First-principles data

Compound & System & Theory & Remark & Result \\
\hline
α-cristobalite SiO₂(101) slab with single (Q3) silanols at a coverage of 4.9 nm⁻² & C atom (in a molecule with no bond to the surface; bonded to 2 H, N and C) of intact adsorbed HNEtMe, adsorption density 0.61 nm⁻² & r2SCAN+rVV10 & at best metastable, as a reacted form is lower & minimum C–H bond length 1.09 Å; length of the longest carbon–hydrogen bond 1.10 Å; d(C–N) 1.47 Å; bond distance R(C–C) 1.51 Å; height above the topmost non-hydrogen atom of the adsorbate-free surface 2.2 Å \\
unpassivated germanium (100) in the p(2×2) tilted-dimer structure & C atom (bonded to 2 H, O and C; one of 4 alike) of intact adsorbed Si(OEt)4, adsorption density 0.78 nm⁻² & r2SCAN+rVV10 & - & minimum C–H bond length 1.09 Å; length of the longest carbon–hydrogen bond 1.10 Å; d(C–O) 1.44 Å; bond distance R(C–C) 1.51 Å; height above the topmost non-hydrogen atom of the adsorbate-free surface 3.3 Å \\
AlN(101̄0) with one OH on each surface Al atom and one H on each surface N atom & C atom (in C6H18N3Ti; bonded to 3 H and N; one of 6 alike) of the adsorbed product of the step O-H* + Ti(NMe2)4 → O-Ti(NMe2)3* + HNMe2, adsorption density 1.08 nm⁻² & r2SCAN+rVV10 & the surface is metastable, as it has a lower form; the product may have lower forms & minimum C–H bond length 1.09 Å; length of the longest carbon–hydrogen bond 1.10 Å; d(C–N) 1.45 Å; height above the topmost non-hydrogen atom of the adsorbate-free surface 3.3 Å \\
hydroxylated anatase TiO2(001), with 4.7 terminal OH per nm² & C atom (in C6H16N2Ti; bonded to 3 H and N; 2.2 Å above the adsorbate-free surface's top heavy atom) of the adsorbed product of the step O-H* + O-Ti(NEtMe)3* → (O)2Ti(NEtMe)2* + HNEtMe (earlier: Ti(NEtMe)4 binds at O-H and loses NEtMe as HNEtMe), coverage 0.78 per nm² & r2SCAN+rVV10 & the real surface's full reconstruction is left out; the product may have lower forms & minimum C–H bond length 1.09 Å; length of the longest carbon–hydrogen bond 1.10 Å; d(C–N) 1.45 Å \\
hydroxyl-terminated wurtzite ZnO(0001) with bridging OH at a surface density of 5.6 nm⁻² & C atom (in C2H5OZn; bonded to 3 H and C) of the adsorbed product of the step O-ZnEt* + N2O → O-Zn(OEt)* + N2 (earlier: ZnEt2 binds at O-H and loses Et as C2H6), adsorption density 0.92 nm⁻² & r2SCAN+rVV10 & the slab has an unscreened polarization field; the product may have lower forms & minimum C–H bond length 1.09 Å; length of the longest carbon–hydrogen bond 1.10 Å; bond distance R(C–C) 1.53 Å; height above the topmost non-hydrogen atom of the adsorbate-free surface 1.8 Å \\
bare NiSi(010), in the setting Pnma, whose b is the shortest axis & C atom (bonded to 3 H and Al) of intact adsorbed AlMe2(OiPr), coverage 0.44 per nm² & r2SCAN+rVV10 & the thin slab distorts; the surface is metastable, as it has a lower form; at best metastable, as a reacted form is lower & minimum C–H bond length 1.09 Å; length of the longest carbon–hydrogen bond 1.10 Å; d(C–Al) 1.95 Å; height above the topmost non-hydrogen atom of the adsorbate-free surface 3.4 Å \\
amorphous InGaZnO₄ surface at a coverage of 6.9 OH per nm² & C atom (in C5H14NOSn; bonded to 3 H and C; one of 2 alike) of the adsorbed product of the step O-Sn(iPr)(NMe2)2* + H2O → O-Sn(iPr)(NMe2)(OH)* + HNMe2 (earlier: Sn(iPr)(NMe2)3 binds at O-H and loses NMe2 as HNMe2), adsorption density 0.86 nm⁻² & r2SCAN+rVV10 & one small patch, and a learned potential made the glass; the surface is metastable, as it has a lower form; the product may have lower forms & minimum C–H bond length 1.09 Å; length of the longest carbon–hydrogen bond 1.10 Å; bond distance R(C–C) 1.52 Å; height above the topmost non-hydrogen atom of the adsorbate-free surface 2.6 Å \\
a-HfO₂ (6.7 F/nm²) & C atom (bonded to 3 H and Al; C-Al 1.93 Å) of intact adsorbed AlMe2Cl, adsorption density 0.84 nm⁻² & r2SCAN+rVV10 & one small patch, and a learned potential made the glass; the surface is metastable, as it has a lower form & minimum C–H bond length 1.09 Å; length of the longest carbon–hydrogen bond 1.10 Å; height above the topmost non-hydrogen atom of the adsorbate-free surface -0.3 Å \\
β-Si₃N₄(0001) slab with 6.0 F and 6.0 NH per nm² on its surface & C atom (in C4H10Al; bonded to 2 H, C and Al; one of 2 alike) of reacted AlEt3 (split into C4H10AlF (with F from the slab, on F) and C2H5 (on Si)), adsorption density 0.67 nm⁻² & r2SCAN+rVV10 & other products may be lower & minimum C–H bond length 1.09 Å; length of the longest carbon–hydrogen bond 1.10 Å; bond distance R(C–C) 1.54 Å; d(C–Al) 1.95 Å; height above the topmost non-hydrogen atom of the adsorbate-free surface 2.5 Å \\
bare, distorted (100) surface of cubic TaN & C atom (bonded to 3 H and Pt, and to Ta of the surface) of intact adsorbed Pt(MeCp)Me3, adsorption density 0.65 nm⁻² & r2SCAN+rVV10 & the thin slab distorts; the surface is metastable, as it has a lower form; partly dissociated, with a bond stretched by over 18% & minimum C–H bond length 1.09 Å; length of the longest carbon–hydrogen bond 1.12 Å; d(C–Pt) 2.12 Å; carbon–tantalum bond distance to the surface 2.77 Å; height above the topmost non-hydrogen atom of the adsorbate-free surface 2.0 Å \\
bare GaAs(110) surface & C atom (bonded to 3 H and Al; one of 2 alike) of intact adsorbed AlMe2(OiPr), adsorption density 0.74 nm⁻² & r2SCAN+rVV10 & - & minimum C–H bond length 1.09 Å; length of the longest carbon–hydrogen bond 1.10 Å; d(C–Al) 1.97 Å; height above the topmost non-hydrogen atom of the adsorbate-free surface 3.1 Å \\
clean Co(0001) & C atom (bonded to 3 H and N; one of 2 alike) of intact adsorbed HNMe2, adsorption density 1.19 nm⁻² & r2SCAN+rVV10 & - & minimum C–H bond length 1.09 Å; length of the longest carbon–hydrogen bond 1.10 Å; d(C–N) 1.47 Å; height above the topmost non-hydrogen atom of the adsorbate-free surface 3.0 Å \\
chlorine-passivated α-Al₂O₃(0001), 5.1 terminal Cl + 5.1 bridging OH per nm² & C atom (in C4H10AlO; bonded to 3 H and C; 0.6 Å above the adsorbate-free surface's top heavy atom) of the adsorbed product of the step O-H* + AlMe2(OiPr) → O-AlMe(OiPr)* + CH4, adsorption density 0.73 nm⁻² & r2SCAN+rVV10 & the product may have lower forms & minimum C–H bond length 1.09 Å; length of the longest carbon–hydrogen bond 1.10 Å; bond distance R(C–C) 1.51 Å \\